DFT results

compound  space group  system  method  remark  result  experiment
Mg4IrPtAl2  P-6m2  at 4 GPa  DFT-PBEsol  -  density of electronic states g(E) within roughly 0.2 eV on either side of the Fermi level 0.441 states/eV per atom  -
orthorhombic TiCrBr$_5$  Immm  -  TM  -  density of electronic states g(E) within roughly 0.2 eV on either side of the Fermi level 0.574 states/eV per atom; DOS spin polarization near E$_F$ 99.82 %; largest local magnetic moment (spin contribution) 3.903 μB  -
TaNbNi  P4/nmm  on the lattice of TaNbPd  WC  -  density of electronic states g(E) within roughly 0.2 eV on either side of the Fermi level 0.978 states/eV per atom  -
hexagonal InCu$_2$AgAu$_2$  P$\bar{6}$m2  -  DFT-r2SCAN  -  density of electronic states g(E) within roughly 0.2 eV on either side of the Fermi level 0.284 states/eV per atom  -
cubic SnPt$_4$Sr  F$\bar{4}$3m  -  DFT-r2SCAN  -  density of electronic states g(E) within roughly 0.2 eV on either side of the Fermi level 0.553 states/eV per atom  -
NbW  Amm2  -  optB88-vdW  -  density of electronic states g(E) within roughly 0.2 eV on either side of the Fermi level 0.613 states/eV per atom  -
tetragonal Ga$_3$Au$_4$MgCa$_2$  P$\bar{4}$m2  -  DFT-r2SCAN  -  density of electronic states g(E) within roughly 0.2 eV on either side of the Fermi level 0.432 states/eV per atom  -
SnTiSSe$_3$  -  two-dimensional crystal  DFT (LDA)  -  density of electronic states g(E) within roughly 0.2 eV on either side of the Fermi level 0.244 states/eV per atom  -
ScFe2Ga4  I4/mmm  at 2 GPa  MS1  -  density of electronic states g(E) within roughly 0.2 eV on either side of the Fermi level 0.367 states/eV per atom; DOS spin polarization near E$_F$ -4.93 %; largest local magnetic moment (spin contribution) 1.889 μB  -
monoclinic Ti$_3$TaP$_4$  C2  P = 4 GPa  DFT-PBEsol  -  density of electronic states g(E) within roughly 0.2 eV on either side of the Fermi level 0.908 states/eV per atom  -
trigonal ReWS$_2$Se$_2$  P3m1  -  DFT (LDA)  -  density of electronic states g(E) within roughly 0.2 eV on either side of the Fermi level 0.633 states/eV per atom  -
monoclinic AgPtBr$_6$  C2/m  -  rev-vdW-DF2  -  density of electronic states g(E) within roughly 0.2 eV on either side of the Fermi level 0.428 states/eV per atom  -
Pb2MgSn2Se5  R-3m  -  TPSS  -  density of electronic states g(E) within roughly 0.2 eV on either side of the Fermi level 0.018 states/eV per atom  -
hexagonal PdSrAs  P$\bar{6}$m2  -  sX-LDA  doubtful: the average over energy may be far from the value at the Fermi level itself, and can even change the other way  density of electronic states g(E) within roughly 0.2 eV on either side of the Fermi level 0.412 states/eV per atom  -
tetragonal InPdSb$_4$  P4/mmm  -  r2SCAN+rVV10  -  density of electronic states g(E) within roughly 0.2 eV on either side of the Fermi level 0.441 states/eV per atom  -
trigonal IrRuMoO$_6$  P3m1  (0001) plane strained biaxially by -3.6%, remaining dimensions unchanged  DFT (LDA)  -  density of electronic states g(E) within roughly 0.2 eV on either side of the Fermi level 0.431 states/eV per atom; DOS spin polarization near E$_F$ -38.91 %; largest local magnetic moment (spin contribution) 1.322 μB  -
orthorhombic V$_2$Ti$_2$CN$_3$  Cmmm  under uniaxial strain of +2.4% in the [001] direction  DFT-r2SCAN  -  density of electronic states g(E) within roughly 0.2 eV on either side of the Fermi level 0.480 states/eV per atom; strain-induced change in total energy 7.394 meV per atom; uniaxial stress (tension positive) 11.16 GPa  -
tetragonal Al$_3$Cd$_4$AgBa$_2$  P$\bar{4}$m2  -  DFT-PBEsol  -  density of electronic states g(E) within roughly 0.2 eV on either side of the Fermi level 0.520 states/eV per atom  -
tetragonal Pt$_6$SiSb  P4/mmm  -  DFT-HSE06  -  density of electronic states g(E) within roughly 0.2 eV on either side of the Fermi level 0.359 states/eV per atom  -
orthorhombic ZnPd$_2$Ca$_2$  Immm  +1.8% shear deformation between [010] and [100]  DFT-HSE06  -  density of electronic states g(E) within roughly 0.2 eV on either side of the Fermi level 0.323 states/eV per atom; strain-induced change in total energy 0.816 meV per atom; stress in shear 0.666 GPa  -
Au3Ag  I4/mmm  -  DFT (LDA)  -  density of electronic states g(E) within roughly 0.2 eV on either side of the Fermi level 0.267 states/eV per atom; average v$_F$ 12.37 10⁵ m/s  -
monoclinic TiAsS$_4$  P2/m  -  DFT-r2SCAN  -  density of electronic states g(E) within roughly 0.2 eV on either side of the Fermi level 0.329 states/eV per atom  -
tetragonal RuSrO$_3$  I4/mcm  P = 3 GPa  LDA+SOC  -  density of electronic states g(E) within roughly 0.2 eV on either side of the Fermi level 0.732 states/eV per atom; largest local magnetic moment (spin contribution) 0.805 μB; highest atom-resolved orbital moment m$_L$ in absolute value 0.015 μB  RuSrO3 (perovskite, Pnma) at ambient pressure: ordered moment = 1.4 μB (for Ru, neutron diffraction)
ThCr2Si2-type BaPd2As2  I4/mmm  at 4.5 GPa  OFR2  -  density of electronic states g(E) within roughly 0.2 eV on either side of the Fermi level 0.421 states/eV per atom  -
WCu4  R-3m  on the lattice of WPd4  DFT-r2SCAN  -  density of electronic states g(E) within roughly 0.2 eV on either side of the Fermi level 0.509 states/eV per atom; elastic constant C$_{11}$ 80.85 GPa; elastic constant C$_{12}$ 126.5 GPa; elastic constant C$_{13}$ 23.34 GPa; elastic constant C$_{33}$ 104.2 GPa; elastic constant C$_{44}$ 26.57 GPa  -
tetragonal CuTiSc$_2$  P4/mmm  under uniaxial strain of -1% in the [001] direction  DFT-PBEsol  -  density of electronic states g(E) within roughly 0.2 eV on either side of the Fermi level 1.113 states/eV per atom; average v$_F$ 2.503 10⁵ m/s; strain-induced change in total energy 0.247 meV per atom; uniaxial stress (tension positive) -0.575 GPa  -
tetragonal InLa$_2$O$_2$  I4/mmm  (001) in-plane biaxial strain of +0.8%  DFT-PBEsol  doubtful: the average over energy may be far from the value at the Fermi level itself, and can even change the other way  density of electronic states g(E) within roughly 0.2 eV on either side of the Fermi level 0.967 states/eV per atom  -
La2FeGaC  P4/mmm  on the lattice of Sc2FeGaC  vdW-DF2  -  density of electronic states g(E) within roughly 0.2 eV on either side of the Fermi level 0.869 states/eV per atom; largest local magnetic moment (spin contribution) 0.090 μB  -
orthorhombic Ag$_2$Co$_3$Mo$_3$  Pmm2  -  DFT-r2SCAN  -  density of electronic states g(E) within roughly 0.2 eV on either side of the Fermi level 0.843 states/eV per atom; DOS spin polarization near E$_F$ -16.30 %; largest local magnetic moment (spin contribution) 1.982 μB  -
tetragonal Pt$_3$ReY$_2$Si$_4$  P$\bar{4}$m2  -  DFT-HSE06  -  density of electronic states g(E) within roughly 0.2 eV on either side of the Fermi level 0.267 states/eV per atom  -
tetragonal AlFe$_2$Cr  P4/mmm  -  DFT-HSE06  -  density of electronic states g(E) within roughly 0.2 eV on either side of the Fermi level 0.428 states/eV per atom; average v$_F$ 3.391 10⁵ m/s  -
hexagonal FeZr$_6$Sb$_2$  P$\bar{6}$2m  -  HISS  -  density of electronic states g(E) within roughly 0.2 eV on either side of the Fermi level 0.493 states/eV per atom  -